We ran PBEsol+DMFT on Fe$_{5}$Co$_{4}$ intermetallic (space group I4/mmm) and found that its largest lasting moment of a d shell in the paramagnet is 2.306 μB and its largest instantaneous moment of a d shell is 2.622 μB.
When Sc4NiCu3 (space group P4/mmm) is calculated with PET-OMat-S (machine-learned potential) (remark: without LO-TO splitting), the highest zone-center phonon frequency is 243 cm-1.
When the (11-20) facet of MnFe$_{2}$Ni intermetallic (space group P-6m2) (7.3 Å thick film) is calculated with DFT-PBEsol (remark: doubtful), the work function is 4.3 eV.
When Na substituting for Li in RbLiZnO2 (space group I-4m2) (1 in 5) is calculated with SG4 (remark: doubtful: it includes the strain energy of another functional's geometry), the substitution energy is 1.7 eV.
We ran SCAN+rVV10 on YZrN2 (space group P4/mmm) and found that its density of states within about 0.4 eV of the Fermi level is 0.230 states/eV per atom.
When a neutral Cl vacancy defect (VCl) in Sb$_{3}$O$_{4}$Cl (space group P2/c) (32-atom host supercell) is calculated with TASK, the net spin moment of the cell is 1.004 μB.
When Zn substituting for Si (site 1 of 2) in Nb2IrPdSi2 (space group Pmc21) (1 in 8) is calculated with DFT-HSE06, the substitution energy is 1.8 eV.
We ran OFR2 on ScTiCo$_{8}$Au$_{2}$ intermetallic (space group P-4m2) (remark: doubtful) and found that its density of states within about 0.4 eV of the Fermi level is 1.103 states/eV per atom, its spin polarisation near the Fermi level is -66.06 % and its largest spin moment on one atom is 1.562 μB.
When O at the F position (OF) in CaTiF$_{6}$ (calcium titanium fluoride) (space group Fm-3m) (1 out of 24) is calculated with DFT-HSE06, the calculated gap between filled and empty levels is 2.841 eV, the net spin moment of the cell is 1 μB and the largest spin moment on one atom is 0.763 μB.
We ran DFT-PBEsol on a neutral Li vacancy in NaLiMnS2 (space group P1) (30-atom cell) (remark: doubtful: it relaxed to a cell whose proportions differ from the given one's by over 8%) and found that its net spin moment of the cell is 0.598 μB and its largest spin moment on one atom is 3.888 μB.
When the (11-20) facet of BaCeN$_{2}$ (barium cerium nitride) (space group P6$_{3}$/mmc) (9.1 Å thick film) is calculated with DFT-PBEsol, the calculated smallest direct gap is 0.536 eV.
We ran DFT-HSE06 on a neutral Cr vacancy defect (VCr) in CrGa$_{4}$ intermetallic (space group Im-3m) (25-atom host supercell) and found that its density of states within about 0.4 eV of the Fermi level is 0.297 states/eV per atom.
We ran DFT-r2SCAN on Ti at the Cr position (TiCr) in MgMnCr$_{4}$Se$_{8}$ (magnesium manganese chromium selenide) (space group I-4m2) (1 out of 8) and found that its lattice constant a is 7.582 Å, its lattice constant c is 10.70 Å, its mean distance from the doped site to its 6 nearest neighbours is 2.609 Å and its change in volume per atom is 0.789 %.
We ran DFT-PBEsol on the (0 1 0) facet of La$_{2}$NiGaSi$_{2}$ (lanthanum nickel gallium silicide) (space group Imm2) (4.2 Å thick film) and found that its mean distance to the nearest neighbour is 2.476 Å, its distance between the film's outermost nuclei is 3.112 Å and its shortest distance between two atoms is 2.225 Å.
We ran DFT-PBEsol on CoNiAl$_{3}$ intermetallic (space group P3m1) and found that its volume is 13 Å³/atom.
We ran r²SCAN+SOC on a neutral Ga vacancy defect (VGa) (4-fold site) in CaAg$_{2}$Ga$_{2}$ intermetallic (space group P4/nmm) (30-atom supercell, referenced to the pure elements) (remark: doubtful: it includes the strain energy of another functional's geometry) and found that its formation energy is 0.9 eV.